Calculated properties

KGaPH (P3m1, trigonal), at 600 K by DFT (r2SCAN) -> 3rd-order/2nd-order force ratio in percent for thermal displacements with classical statistics 30, percentage of the inverse lifetime of heat-carrying phonons due to four-phonon collisions 21, percentage of lattice thermal conductivity from wave-like tunnelling 8
La3YO6 (R-3, rhombohedral), at 300 K by DFT (r2SCAN) -> 3rd-order/2nd-order force ratio in percent for thermal displacements with classical statistics 14, percentage of the inverse lifetime of heat-carrying phonons due to four-phonon collisions 3, percentage of lattice thermal conductivity from wave-like tunnelling 6